Calculated properties

At the DFT (r2SCAN) level, a substitutional P impurity at the S site (P_S) (site 2 of 5) in a sheet of ZrSn₄S₁₀ (1 of 20 replaced) shows a total spin magnetic moment of the cell of 1 Bohr magnetons and a highest spin magnetic moment among all atomic sites of 0.492 Bohr magnetons.

According to DFT (LDA), a substitutional Sb impurity at the Te site (Sb_Te) in CsRbHgTe [F-43m, no. 216] (1 of 8 replaced) has a total spin magnetic moment of the cell of 1 Bohr magnetons.